Computed values

With DFT-PBEsol, we obtain for a neutral vacant Si site in Ti4SiC2S (P-6m2) (32-atom cell, from the pure elements) a defect formation energy of 2.34 eV.

Calculations on Hf2CSn (R3m) with HSEsol yield a mean density of states in a window of roughly ±0.2 eV centred on EF of 0.283 states/eV per atom and a ⟨vF⟩ of 7.754 10⁵ m/s.